| compound | case | method | remark | solute segregation energy, referenced to a substitutional site in bulk Cu (negative values favour segregation) [eV] |
|---|---|---|---|---|
| Bi at the Σ7 (321)[-111] symmetric tilt grain boundary in fcc Cu | substituting for Cu 1.6 Å from the boundary plane, one solute atom per 0.96 nm² | DFT (r2SCAN) | this method missed its lab check | -0.84 |